Within LDA, ordered Hf0.5Ti0.5NH [P4mm] is found to have an average volume per atom of 10.0 Å³/atom.
B2SbAs [Cm] (+1% uniaxial strain parallel to [100]) was studied in WC, where its conduction-band effective mass equals 0.29 m₀.